Computed values

compound & symmetry & system & functional & result \\
\hline
tetragonal Ag2 Ce1 Ge2(103) slab & I4/mmm & top layer Ag, then Ge & DFT-r2SCAN & change in distance of the outermost Ag atoms from the slab midplane on relaxation -0.32 Å \\
cubic HoS (holmium monosulfide) & Fm$\bar{3}$m & (111) slab, top layer a half-occupied layer of S, then Ho & DFT-r2SCAN & change in distance of the outermost S atoms from the slab midplane on relaxation -0.07 Å \\
olivine-type Mg$_2$GeS$_4$(100) slab & - & top layer Mg, then 2 S & DFT-r2SCAN & change in distance of the outermost Mg atoms from the slab midplane on relaxation -1.44 Å \\
triclinic ordered SnSe$_{1.5}$S$_{0.5}$($\bar{1}$11) slab & P$\bar{1}$ & top layer 2 Se, then 2 Sn & r²SCAN+rVV10 & change in distance of the outermost Se atoms from the slab midplane on relaxation -0.10 Å \\
euclase (BeAlSiO$_4$(OH)) & - & (12$\bar{1}$) slab, top layer Be (out of BeO$_3$), then 2 O, BeH, 3 O (out of BeO$_3$) and O & DFT-r2SCAN & change in distance of the outermost Be atoms from the slab midplane on relaxation -0.76 Å \\
orthorhombic Ba2 In5 P5(100) slab & Pnma & top layer Ba, then Ba and P & r²SCAN+rVV10 & change in distance of the outermost Ba atoms from the slab midplane on relaxation -0.31 Å \\
SrSbAs & P21/m & (10-2) surface, ending in Sb over Sr & r²SCAN+rVV10 & change in distance of the outermost Sb atoms from the slab midplane on relaxation 0.15 Å \\
hexagonal C1 In1 Ti2(10$\bar{1}$0) slab & P6$_3$/mmc & top layer In (out of Ti$_2$In), then 2 Ti (out of Ti$_2$In) and 2 C & DFT-r2SCAN & change in distance of the outermost In atoms from the slab midplane on relaxation -0.01 Å \\